Within HSE, the Sn(Ga)–V(Ga) pair in β-Ga2O3 (charge -1, spin 1/2, on the Ga site with 4 O at a mean 1.84 Å and the Ga site with 4 O at a mean 1.84 Å, about Cs symmetry, nucleus: Sn with 6 O at 2.02 to 2.06 Å, part of the defect, 3.71 Å from the atom with the most spin) (remark: this charge is never the stable one; the isotropic part lacks core polarization) is found to have a smallest-magnitude principal value of the ¹¹⁹Sn hyperfine tensor of 2.14 MHz, a principal ¹¹⁹Sn hyperfine coupling constant of intermediate magnitude of 3.74 MHz and a largest-magnitude ¹¹⁹Sn A-tensor principal component of 4.03 MHz.
Within HSE, the C(O) defect in rutile SnO2 (charge +3, spin 1/2, about C1 symmetry, nucleus: Sn with 4 O at 1.96 to 2.12 Å and 1 C at 2.18 Å, 2.18 Å from the atom with the most spin) (remark: this charge is never the stable one; a lower, rearranged state exists; the isotropic part lacks core polarization) is found to have a smallest-magnitude principal value of the ¹¹⁹Sn hyperfine tensor of -2558 MHz, a principal ¹¹⁹Sn hyperfine coupling constant of intermediate magnitude of -2563 MHz and a largest-magnitude ¹¹⁹Sn A-tensor principal component of -2809 MHz.